DFT results

crystal & case & method & remark & result \\
\hline
the reaction Al(CH3CH(CH2)CH3)I* → AlI* + CH3CH(CH2)CH3* on Al-terminated θ-CuAl2(001) & - & r2SCAN+rVV10//rev-vdW-DF2 & this method puts whole depositions too far uphill & ΔE$_{rxn}$ (species adsorbed separately) 0.34 eV \\
padmaite (PdBiSe) & r2SCAN-optimized geometry & LAK & - & ballistic conductance per unit area across the (001) plane 0.254 ×10¹⁵ S/m²; ballistic conductance per unit area across the (110) plane 0.243 ×10¹⁵ S/m²; ballistic conductance per unit area across the (111) plane 0.244 ×10¹⁵ S/m² \\
aqueous [Ru(C$_{2}$H$_{7}$O$_{7}$P$_{2}$)(H$_{2}$O)$_{5}$]²⁺ ion & octahedral, doublet, ligand bound by 1 phosphoryl O, protonated at alcohol O and phosphoryl O ×3; ligand, in any protonation state: 1-hydroxyethane-1,1-diphosphonate & B3LYP-D4/C-PCM with no outer waters & - & highest vibrational wavenumber in the harmonic approximation 3782 cm-1 \\
amorphous In-Ga-Zn oxide (In:Ga:Zn = 1:3:2) & O vacancy (charge +1; the missing O was bonded to 2 Ga and 1 Zn; nearest metals Ga at 1.7 Å, Ga at 1.7 Å, Zn at 2.6 Å, Ga at 3.3 Å and Zn at 3.5 Å) & HSE06 hybrid DFT & not checked against measurements; a learned potential made the glass & relative energy referenced to the average of the two adjacent charge states (if positive, not stable at any Fermi level) 0.94 eV \\